{"compound": "BaCu2GaS4", "space_group": "I-42m", "system": "(100) surface, 15.8 Å film", "method": "PET-OMAD-S (machine-learned potential)", "remark": "doubtful: the cell's symmetry or starting geometry may have kept it from a lower structure", "surface formation energy [J/m²]": 0.4}